DFT results

| crystal | space group | system | theory | remark | result |
|---|---|---|---|---|---|
| Cu2MgSe4Si | Pmn21, no. 31 | under uniaxial strain of -1.2% in the [010] direction | DFT-LDA | - | strain-induced change in total energy 0.733 meV per atom; uniaxial tensile stress (negative in compression) -0.843 GPa |
| Ge2Se3Sn2Te | Pm, no. 6 | under uniaxial strain of +3% in the [010] direction | rVV10 | - | strain-induced change in total energy 2.978 meV per atom; uniaxial tensile stress (negative in compression) 1.105 GPa |
| Ca6ZrSe8 | Fm-3m | -2.4% biaxial strain in the (111) plane | r²SCAN | - | strain-induced change in total energy 9.173 meV per atom; ⟨σ_∥⟩ (tension positive) -2.321 GPa |
| InAlP2 | P3m1 | -1.5% uniaxial strain along [0001] | GFN1-xTB (tight binding) | - | strain-induced change in total energy 1.984 meV per atom; uniaxial tensile stress (negative in compression) -1.775 GPa |
| rock-salt TaC | Fm-3m | +1.6% biaxial strain in the (110) plane | GGA-PBEsol | doubtful | strain-induced change in total energy 11.39 meV per atom |
| SC16 gallium monoarsenide | - | under uniaxial strain of +1% in the [001] direction | r²SCAN | - | strain-induced change in total energy 0.733 meV per atom; uniaxial tensile stress (negative in compression) 1.165 GPa |
| GaMg2N4P | Pmn21, no. 31 | under biaxial strain of -1.6% in the (001) plane | GGA-PBEsol | - | strain-induced change in total energy 6.349 meV per atom; ⟨σ_∥⟩ (tension positive) -5.926 GPa |
| GaTi5 | Cmmm, no. 65 | uniaxial ε_[001] = +3%, ε_⊥ = 0 | SevenNet-0 (machine-learned potential) | doubtful: it relaxed to a cell whose proportions differ from the given one's by over 8% | strain-induced change in total energy 6.058 meV per atom; uniaxial tensile stress (negative in compression) 3.755 GPa |